First-principles data

SrAg5 in P6/mmm was studied in DFT (PBEsol), where its average DOS within approximately ±0.2 eV of the Fermi level equals 0.408 states/eV per atom, its direction-averaged Drude plasma frequency equals 6.452 eV, its basal-plane Drude plasma energy ħω_p equals 5.496 eV, its Drude plasma frequency for light polarized along c equals 8.030 eV, its direction-averaged ρλ equals 11.36 10⁻¹⁶ Ω m² and its in-plane ρ0 × λ (⊥ c) equals 14.35 10⁻¹⁶ Ω m². Within PBE+D3(BJ), Bi2Te in P4/nmm (pressurized to 2 GPa) is found to have an average DOS within approximately ±0.2 eV of the Fermi level of 0.571 states/eV per atom. AuCuMg2Si2 in F222 (cell parameters taken from AuCuZn2Si2) was studied in vdW-DF, where its average DOS within approximately ±0.2 eV of the Fermi level equals 0.378 states/eV per atom. Within DFT (LDA), AuCu3Sn4 in P2/m (uniaxial strain ∥ [100]: -1.5%) (remark: doubtful: the k-mesh, or the interpolation on it, may be too coarse) is found to have an average DOS within approximately ±0.2 eV of the Fermi level of 0.314 states/eV per atom.